DFT results

With r²SCAN, we obtain for Sc₄AgCu₂Al (R-3m) a cell length a of 4.694 Å and a lattice parameter c of 23.16 Å.